DFT results

1. Ta$_4$N$_5$ (I4/m), interstitial antimony (Sb$_\text{i}$) diffusion: RPBE on r2SCAN geometries (remark: not checked against measurements; a lower, disordered structure isn't counted) energy of the true interstitial above the lowest form, where it takes a host atom's site 0.82 eV